CoPtAuAgSn4 [Cm] | PBEsol | volume 20.1 Å³/atom